First-principles data

* ordered Sn₀.₁₈₇₅Ge₀.₄₃₇₅Si₀.₃₇₅ [Cm], P dopant on a Ge site (site 2 of 7), 1 in 14: r2SCAN+SOC (remark: doubtful) density of electronic states g(E) within roughly 0.4 eV on either side of the Fermi level 0.155 states/eV per atom
* RuIr [Pmma], (001) slab, 18.8 Å film: HISS (remark: doubtful: it includes the strain energy of another functional's geometry) surface energy γ 3.20 J m⁻²
* Ni4AuAl3 [P4/mmm], Pb substituting for Al (site 1 of 3), 1 in 12: BLYP density of electronic states g(E) within roughly 0.4 eV on either side of the Fermi level 0.476 states/eV per atom
* NbRh [P2/m], (001) slab, 4.5 Å film: DFT-PBEsol mean nearest-neighbor separation 2.609 Å, distance between the top and bottom atomic planes of the slab 2.609 Å, shortest nearest-neighbor distance 2.609 Å
* SrCu₂O₃ [Cmmm], F dopant on an O site (3-fold site), 1 in 18: DFT-r2SCAN a-axis lattice constant 3.965 Å, b 11.48 Å, c-axis lattice parameter 3.497 Å, mean dopant-site bond length (CN = 3) 2.089 Å, ΔV_atom/V_atom 0.587 %
* brownmillerite Ca₂MnAlO₅, Cl dopant on an O site (next to 2 Al), 1 in 20: DFT-PBEsol (remark: doubtful: it relaxed to a cell whose proportions differ from the given one's by over 8%) density of electronic states g(E) within roughly 0.4 eV on either side of the Fermi level 0.067 states/eV per atom, spin polarisation near the Fermi level 11.55 %, net spin magnetic moment per cell 16.9 μB, maximum local spin moment 3.450 μB
* CdHg3ZnTe5 [R3m], (11-20) surface, 6.8 Å film: DFT-HSE06 E_vac − E_CBM 3.75 eV
* BaAl₂S₄ [P4/nbm], (100) slab, 3.8 Å film: DFT-PBEsol IP 5.89 eV
* BaFeAl₃ [Pm-3m], neutral Al antisite on the Fe site, 35-atom cell: HSE12s density of electronic states g(E) within roughly 0.4 eV on either side of the Fermi level 0.254 states/eV per atom
* CaY₂In₉ [P4/mmm], Ag dopant on an In site (site 1 of 4), 1 in 18: DFT-r2SCAN a-axis lattice constant 4.620 Å, c-axis lattice parameter 13.78 Å, mean dopant-site bond length (CN = 12) 3.220 Å, ΔV_atom/V_atom -1.365 %
* Ca₂HFBr₂ [P-4m2]: rVV10 bulk modulus 32 GPa
* CoAsTe [P2₁3], (001) slab, 5.9 Å film: HISS E_vac − E_CBM 4.17 eV
* ScZn₂ [P6₃/mmc]: DFT-HSE06 density of electronic states g(E) within roughly 0.4 eV on either side of the Fermi level 0.559 states/eV per atom
* Rb₂K₂BeAs₂ [R-3m]: DFT-HSE06 calculated bandgap 1.35 eV
* Ti₂SnPtSe₈ [C2/m], freestanding sheet, 2 layers: HSE06+D3 mean nearest-neighbor separation 2.528 Å, vertical height h between the lowest and highest atoms 9.440 Å, average layer spacing d_avg 6.237 Å
* LuSeO₃Cl [Pnma], (010) slab, 6.8 Å film: DFT-PBEsol surface energy γ 0.41 J m⁻²
* Co₃NiB₄ [Cm]: DFT (LDA) (remark: doubtful: it includes the strain energy of another functional's geometry) ΔHf -0.49 eV/atom
* HfFeB₄ [Cmmm], neutral Fe antisite on the B site (site 1 of 3), 24-atom cell, from the pure elements: DFT-HSE06 (remark: doubtful: it includes the strain energy of another functional's geometry) defect formation enthalpy ΔHf 4.81 eV
* MgCu₂Se₂ [R-3m], (11-20) slab, 3.9 Å film: HSEsol calculated min. direct gap 2.348 eV
* InAl₂PSb₂ [P3m1], (11-20) slab, 10.7 Å film: DFT-HSE06 mean nearest-neighbor separation 2.553 Å, distance between the top and bottom atomic planes of the slab 9.797 Å, shortest nearest-neighbor distance 2.365 Å
* MnCr2WO8 [Cmmm]: DFT-HSE06 (remark: not the ground state; doubtful) calculated bandgap 0.80 eV
* Hf₃ZrTi₂S₄Se₈ [P1]: HSE06+D3(BJ) (remark: doubtful: it includes the strain energy of another functional's geometry) mixing enthalpy with respect to C2/m Hf₂TiS₂Se₄ and C2/m Zr₂TiS₂Se₄ 0.305 meV atom⁻¹
* LiCu4Zn4 [I4/mmm]: DFT-r2SCAN volumetric mass density 7.715 g/cc, mean nearest-neighbor separation 2.572 Å, a-axis lattice constant 7.828 Å, c-axis lattice parameter 3.671 Å, mean nearest-neighbour (NN) distance of copper for a coordination number of 12 2.596 Å
* Li₆SnSi₂F₁₈ [P3]: DFT-HSE06 average electron effective mass 1.40 mₑ